Formula  Space group  System  experiment  Theory  Calculated band gap [eV]
CuPt-type Ga$_2$AsSb  -  biaxially strained by -1.5% in the (0001) plane  unstrained GaAs0.5Sb0.5 (alloy, F-43m): band gap 0.81 eV  r2SCAN+D3(BJ)  0.00
HfZr$_3$O$_8$  P$\bar{4}$m2  -  -  r²SCAN  4.66
Ga$_4$Sb$_3$P  P$\bar{4}$3m  in the In$_4$Sb$_3$P lattice  -  HSE03  0.00
LiRuY$_2$  Fm$\bar{3}$m  -  -  PBEsol+SOC  0.00